Simulation summary

With r²SCAN+rVV10, we obtain for the reaction H2S → SH* + H* (dissociative adsorption) on adsorbate-free monoclinic WO3(001) (1.08 nm² cell) a H-O distance at the transition state (a bond that the reaction forms) of 1.11 Å, a S-W distance at the transition state (a bond that the reaction forms) of 2.63 Å, a H-S distance at the transition state (a bond that the reaction breaks) of 1.76 Å and a lower bound on the transition state's imaginary frequency of 210 cm-1.
With r²SCAN+rVV10, we obtain for the reaction O-H* + O-In(OH)2* → (O)2In(OH)* + H2O (condensation; following O-H* + InMe3 → O-InMe2* + CH4 and then O-InMe2* + H2O → O-InMe(OH)* + CH4 and then O-InMe(OH)* + H2O → O-In(OH)2* + CH4; the grafted In is bonded to one O and two OH of the surface) on hydroxylated α-Al2O3(0001) (15.3 bridging OH nm⁻²) (1.37 nm² cell) a H-O distance at the transition state (a bond that the reaction forms) of 1.15 Å, a O-H distance at the transition state (a bond that the reaction breaks) of 1.30 Å, a In-O distance at the transition state (a bond that the reaction breaks) of 2.26 Å and a lower bound on the transition state's imaginary frequency of 575 cm-1.
With r²SCAN+rVV10, we obtain for the reaction N2H4 → NHNH2* + H* (dissociative adsorption) on bare α-quartz SiO2(0001), closed by siloxane bridges (1.44 nm² cell) (remark: the saddle covers only part of the step; the saddle may be that of another motion) a H-O distance at the transition state (a bond that the reaction forms) of 0.98 Å, a N-Si distance at the transition state (a bond that the reaction forms) of 1.75 Å, a H-N distance at the transition state (a bond that the reaction breaks) of 2.36 Å, a O-Si distance at the transition state (a bond that the reaction breaks) of 1.96 Å and a lower bound on the transition state's imaginary frequency of 219 cm-1.